## CdSbO2I (space group P21/m)
AM05 results
remark: without LO-TO splitting
maximum zone-center phonon frequency (no LO-TO splitting): 537 1/cm

## Cs2BaCd2O4 (space group C2/m)
r²SCAN+rVV10 results
theoretical minimum direct energy gap: 1.910 eV

## K2AuBr2Cl2 (space group Cmmm)
HSE06 hybrid DFT results
bulk modulus B_0: 12 GPa

## MoTiSiGe3 (space group C2)
HSE06 hybrid DFT results
bulk modulus B_0: 155 GPa

## VWRhAu (space group Pmmm)
r2SCAN meta-GGA results
heat of formation: -0.01 eV atom⁻¹

## orthorhombic BeSnPAs (space group I2_12_12_1)
optPBE-vdW results
volume: 21.7 A^3/atom

## Na2AlGaS4 (space group I-4)
r2SCAN meta-GGA results
electron effective mass m*: 0.32 m_0

## trigonal In4Bi (space group P-3m1)
HSE06 hybrid DFT results
theoretical band gap: 0.00 eV

## orthorhombic HfAuZn2 (space group Immm)
SOGGA results
electronic density of states near the Fermi level (within about 0.4 eV): 0.471 states/eV per atom

## LiHfPdAl (space group F-43m)
PET-MAD-S 1.6+D3(BJ) (machine-learned potential) results
bulk modulus B_0: 125 GPa

## trigonal ZnHgSeTe (space group P3m1), (001) biaxial strain, ε = +1.5%
r2SCAN meta-GGA results
lowest zone-center optical phonon frequency (negative if imaginary): 20.93 1/cm

## monoclinic Sr2ThCu2S5 (space group C2/m)
r2SCAN meta-GGA results
electron effective mass m*: 0.61 m_0